Calculations on orthorhombic Y₂MgN (yttrium magnesium nitride) (No. 63) with DFT-r2SCAN yield a volume of 21 Å3/atom.
Calculations on cubic Er-Be compound ErBe₁₃ (No. 226) with DFT-r2SCAN yield a highest Γ-point phonon frequency without LO–TO splitting of 716 cm⁻¹, a lowest optic-mode frequency ω_opt,min of 120 cm⁻¹ and an rms vibrational wavenumber of 509 cm⁻¹.
Calculations on Pr2O2Te (I4/mmm) with DFT-HSE06 (remark: without LO-TO splitting) yield a top zone-centre optical mode of 474 cm⁻¹.
Calculations on tetragonal CrTiO₄ (chromium titanium oxide) (No. 141) with r²SCAN+U yield an incompressibility of 273 GPa.
With r²SCANh, we obtain for Ag2FeI4 (I-42m) a calculated band gap of 2.1 eV.
Calculations on Zr3ZnN (Cmcm) with DFT-r2SCAN yield a ρ_ph(300 K) along the best-conducting direction (r2SCAN) of 29.35 μΩ-cm.
Calculations on orthorhombic ZnSiAsP (No. 24) with DFT-r2SCAN yield a volume of 20 Å3/atom.
Calculations on monoclinic Co₂Ce₂Ge₂C(001) (No. 12) with DFT-r2SCAN yield a surface energy γ of 0.9 J m-2.
Calculations on orthorhombic AlZnSbTe (No. 29) with DFT-PBEsol yield an incompressibility of 51 GPa.
In the lab, La2Sn2O7 (Fd-3m) shows an optical gap of 3.93 eV (cubic, hydrothermal powder, 13 nm crystallites, from absorption edge, UV-vis diffuse reflectance). Calculations on cubic La₂Sn₂O₇ (lanthanum tin oxide) (No. 227) with HSEsol yield a calculated band gap of 4.6 eV.
With DFT-r2SCAN, we obtain for tetragonal UNi₄P₂ (uranium nickel phosphide) (No. 136) an incompressibility of 187 GPa.
With DFT-HSE06, we obtain for tetragonal Ti₂Cu₂La₂Ba₂O₁₁ (No. 123) a calculated E_g^dir of 3.28 eV.
Calculations on a (112̄1)-oriented surface of hexagonal UIr₃B₂ (uranium iridium boride) (No. 191) with DFT-r2SCAN yield an E_vac − E_F of 4.4 eV.
With DFT-r2SCAN, we obtain for InZr₂C MAX phase a shear elastic modulus of 89 GPa and an elastic modulus of 217 GPa.
With DFT-r2SCAN, we obtain for tetragonal Al₂CuAsSe₂ (No. 119) a lattice thermal conductivity κ_a at 300 K from r2SCAN BTE calculations of 10.04 W/m-K, a lattice thermal conductivity along the b axis at 300 K (BTE, r2SCAN) of 10.04 W/m-K, a lattice thermal conductivity along [001] at 300 K obtained by solving the BTE with r2SCAN force constants of 4.79 W/m-K, a mean free path above which phonons carry half of the heat at 300 K (Boltzmann transport, r²SCAN) of 92.8 nm, an isotopically pure average lattice thermal conductivity at 300 K (r2SCAN, BTE) of 8.41 W/m-K and a four-phonon contribution to the total scattering rate of heat-carrying phonons at 300 K (r2SCAN) of 15.9 %.
Calculations on monoclinic K₂SeO₄ (No. 14) with DFT-HSE06 yield a calculated band gap of 3.8 eV.
With r²SCAN+rVV10, from the optical spectrum, we obtain for trigonal NiVTe₂ (nickel vanadium telluride) (No. 164) (wavelength: 1550, thickness: 10) a ħω_p (Drude) of 1.30 eV.
With DFT-r2SCAN, we obtain for tetragonal HgAg₂SiS₄ (No. 121) an E_form of -0.4 eV atom⁻¹.
Calculations on SrLaO2Br (Cmcm) with strained cells' stresses (r²SCAN) yield an input longitudinal modulus for the AMSET calculation of 53 GPa.
With DFT-HSE06, we obtain for orthorhombic HfCaO₃ (No. 62) a calculated E_g^dir of 6.17 eV.
Experiment gives MgTe (phase not stated) a band gap of 3.5 eV (approximate value). With r²SCAN+rVV10, we obtain for B8 MgTe a calculated band gap of 1.4 eV.
With DFT (r²SCAN), we obtain for SrFeIrO6 (P312) (start: r²SCAN) a starting DFT (r2SCAN) gap for G0W0 of 0.54 eV.
With DFT-HSE06, we obtain for tetragonal Al₂SiTe (No. 122) a calculated E_g^dir of 1.59 eV.
With DFT-r2SCAN, we obtain for tetragonal Ta-Pt-Be compound Ta₂PtBe₂ (No. 127) a magnetic moment per atom of 0.0 μB per atom.